We ran HSE06 on Cs2K2AuCl3 in P4/mmm and found that its enthalpy of formation is -1.58 eV per atom.